## Cs2 Po5(001) slab (C2/m), 5.3 Å thick layer
HSEsol results
ionization potential: 3.64 eV

## Pt2 Sc1 Zn1 (P6₃/mmc)
PBEsol results
K_0: 162 GPa